DFT results

[r2SCAN] Ti₂VO₄(100) surface [No. 43], 4.7 Å thin film: density of states within about 0.2 eV of the Fermi level = 0.242 states/eV per atom, spin polarisation near the Fermi level = 41.46 %, largest spin moment on one atom = 0.729 μB
[PET-OMat-S (machine-learned potential)] LaPdGa₄ [No. 63]: shear modulus (Hill average) = 34.71 GPa, Young's modulus (Hill average) = 89.57 GPa, Poisson's ratio (Hill average) = 0.290, longitudinal speed of sound in a polycrystal = 4.011 km/s, transverse speed of sound in a polycrystal = 2.180 km/s, elastic Debye temperature = 267.4 K
[HSE06] Y₅PdTe₄(110) surface [No. 87], 13.4 Å thin film: density of states within about 0.2 eV of the Fermi level = 0.563 states/eV per atom
[DD-r2SCANH] TlBi₂Cl₇ [No. 2]: computed widest gap near the Fermi level = 4.799 eV, computed gap between filled and empty levels = 4.799 eV
[PBEsol] Ca₂Ir₄ZnP₃ [No. 115], neutral iridium monovacancy (V_Ir) (site 3 of 3), vs. pure elements, 30 atoms/cell: formation energy = -0.01 eV
[LDA] Ba₂Ca₇(10-11) surface [No. 162], 10.1 Å thin film: density of states within about 0.2 eV of the Fermi level = 1.591 states/eV per atom
[r2SCAN] Zr₂PdNi₂, film, in (100) orientation,, thickness: approx. 10 Å, indexing: ordered cell, substitution: Fe for outermost Ni (remark: doubtful): work function = 3.61 eV
[r2SCAN+D3(BJ)] BiSb₅Te₉ [No. 156], cadmium-on-bismuth substitution (Cd_Bi), 1 of 4 replaced: computed widest gap near the Fermi level = 0.437 eV, computed gap between filled and empty levels = 0.000 eV
[r2SCAN+D3(BJ)-ATM] Rh₃Cu₇(110) surface [No. 12], 14.1 Å thin film: work function = 4.71 eV
[HSE06] Rb4SeTe [R-3m], (11-20) surface, 11.6 Å film: surface energy = 0.19 J/m2
[SevenNet-0 (machine-learned potential)] Ga₃AlP₂Sb₂ [No. 160]: volume = 25.1 Å³/atom
[PBEsol] HfZrCSb(11-20) surface [No. 164], 5.1 Å thin film: work function = 3.94 eV
[LDA] BaGeAs [P-6m2]: density of states within about 0.2 eV of the Fermi level = 0.452 states/eV per atom, mean Fermi velocity = 6.481 10⁵ m/s
[HSE12] Ta₂MoSi₂C₅ [No. 156], niobium-on-tantalum substitution (Nb_Ta) (site 1 of 2), doped with 25% niobium: density of states within about 0.4 eV of the Fermi level = 0.289 states/eV per atom
[HISS] InGaSeTe [No. 156], freestanding sheet, 2 layers thick (remark: doubtful): ionization potential = 6.01 eV
[TASK] Te2Se [R3m], sheet, 1 layer (remark: doubtful): ionization potential = 5.82 eV
[HSE06] HfTiNi2Cu2In2 [P-4m2], Tl substituting for In (site 1 of 2), 1 in 8: density of states within about 0.4 eV of the Fermi level = 0.326 states/eV per atom
[rVV10] CrSCl (chromium thiochloride) [No. 59]: volume = 20.2 Å³/atom
[SOGGA] Sc₂Ge₃S₃Te₃ [No. 160], phosphorus-on-sulfur substitution (P_S) (site 3 of 3), doped with 11.1% phosphorus: density of states within about 0.4 eV of the Fermi level = 0.268 states/eV per atom
[evGW0@r2SCAN] GaAlPAs [P3m1], (11-20) surface, 3.9 Å film: computed smallest direct gap = 3.930 eV
[r2SCAN] Sr₃CoPtO₆ [No. 167], aluminum-on-cobalt substitution (Al_Co), 1 of 4 replaced: net spin moment of the cell = 8 μB, largest spin moment on one atom = 2.431 μB
[r2SCAN+D3(BJ)] In₇GaSe₄S₄ [No. 1], neutral indium monovacancy (V_In) (site 3 of 7), vs. pure elements, 32 atoms/cell (remark: doubtful: it includes the strain energy of another functional's geometry): formation energy = 2.90 eV
[r2SCAN] Rh5Ge7 [I4mm], neutral Ge vacancy (site 3 of 3), 36-atom cell, Ge-rich: formation energy = 1.72 eV
[PBEsol] Ca2CrNbO6 [P21/c], (010) surface, 5.5 Å film (remark: not the ground state): magnetic moment = 0.30 μB/atom
[rev-vdW-DF2+SOC] Pd₃NiCu₂(110) surface [No. 123], 6.2 Å thin film (remark: doubtful: it includes the strain energy of another functional's geometry): surface energy = 1.80 J/m2
[PET-MAD-S 1.6 (machine-learned potential)] InGa2P3 [R3], neutral In-on-Ga antisite (site 1 of 2), 24-atom cell, from the pure elements: formation energy = 0.51 eV
[LDA] AgCu2Zn3 [P4/mmm], neutral Ag-on-Zn antisite (14-fold site), 24-atom cell (remark: doubtful): density of states within about 0.4 eV of the Fermi level = 0.246 states/eV per atom
[r2SCAN] CoAl₃ [No. 2], neutral cobalt-on-aluminum antisite defect (Co_Al) (site 1 of 7), 32-atom simulation cell: density of states within about 0.4 eV of the Fermi level = 0.311 states/eV per atom, spin polarisation near the Fermi level = -9.02 %, net spin moment of the cell = 3.004 μB, largest spin moment on one atom = 1.657 μB
[HSE06@PBE] Hf₂ZrSe₆ [No. 12], freestanding sheet, 2 layers thick: ionization potential = 5.98 eV
[PET-OMAD-S (machine-learned potential)] Sr₃CaAg₈ [No. 5]: volume = 23.9 Å³/atom
[PBEsol] Fe₂CoPt₃, film, in (010) orientation,, thickness ≈ 11 Å, indexed as {110} in the underlying tetragonal cell, Mn substituted for the outermost Fe: magnetic moment = 1.57 μB/atom
[HSE06] BaIr₂Sn₂, film, in (010) orientation,, thickness: approx. 12 Å, indexing: ordered cell, substitution: Pb for outermost Sn: density of states within about 0.2 eV of the Fermi level = 0.429 states/eV per atom